Simulation summary

monoclinic CaSeO3 in P2_1/c, monoclinic, at 600 K; DFT (r2SCAN); percentage ratio of third-order to harmonic forces under classical thermal sampling 22; 4ph percentage of the scattering rate of heat-carrying modes 17; wave-like tunneling share of κL in percent 32
cubic Rb2NaCrF6 in Fm-3m, cubic; r2SCAN+U; calculated Eg^dir 4.10 eV
orthorhombic SrCa2WN4 in Pmn2_1, orthorhombic; hybrid DFT (HSE06); electronic dielectric constant 4.41; refractive index n 2.10; linear birefringence 0.033; below-gap reflectance 0.126; electronic polarizability 17.8 Å³ per formula unit
triclinic Y4CoCr3O12 in P-1, triclinic; r2SCAN+U; centroid of the Y-projected phonon DOS 186 cm-1; centroid of the Co-projected phonon DOS 316 cm-1; centroid of the Cr-projected phonon DOS 329 cm-1; centroid of the O-projected phonon DOS 448 cm-1
K2Pb(OH)6 in R-3; hybrid DFT (HSE06); electronic dielectric constant 2.78; refractive index n 1.67; linear birefringence 0.040; below-gap reflectance 0.063; electronic polarizability 14.5 Å³ per formula unit
Al2Te5 in I4/m; HSE06 with spin–orbit coupling; undoped electrical conductivity over relaxation time along the a axis at 900 K 0.00097 ×10¹⁸ per Ω m s; intrinsic c-axis conductivity normalised by the relaxation time τ at 900 K 0.00037 ×10¹⁸ per Ω m s
InAs3O9 in Cc; DFT (r2SCAN) (remark: signs depend on the cell's orientation); piezoelectric strain constant d31 -2.5 pC/N; piezoelectric strain constant d32 4.6 pC/N; piezoelectric strain constant d33 -4.5 pC/N; piezoelectric strain constant d35 -8.0 pC/N
hexagonal Zn2Mo3O8 in P6_3mc, hexagonal; r2SCAN+U (remark: without LO-TO splitting); top zone-centre optical mode 848 cm-1
monoclinic Ta3SBr7 in Cm, monoclinic; HSE06 with spin–orbit coupling; intrinsic carrier concentration at 900 K 8.1e+16 per cm³
orthorhombic Cu2SiTe2Se in Cmc2_1, orthorhombic; r2SCAN with spin–orbit coupling (remark: The undoped crystal's own electrons and holes change the coefficient by 10 μV/K or more up to 10¹⁹ per cm³ at 600 K and up to 10²⁰ at 900 K, and the second set's often at heavier doping and lower temperature too. Those values, of which some even have their sign reversed, hang on the gap, and on giving electrons and holes the same relaxation time. r2SCAN usually makes a gap too narrow. HSE06 gives these bands a gap of 0.94 eV); intrinsic carrier concentration at 300 K 3.3e+15 per cm³; intrinsic carrier concentration at 600 K 1.2e+18 per cm³; intrinsic carrier concentration at 900 K 1.3e+19 per cm³
monoclinic La2Te4O11 in C2/c, monoclinic; DFT (r2SCAN); frequency ω of the strongest infrared-active mode 577 cm-1; IR intensity of the most intense mode 2302 km/mol; total integrated IR intensity 14563 km/mol; highest polar longitudinal optical phonon frequency 813 cm-1
NiAs-type ScTe; PBEsol with spin–orbit coupling; ρ (I ∥ a) at 300 K 55 μΩ-cm; ρc(300 K) 35 μΩ-cm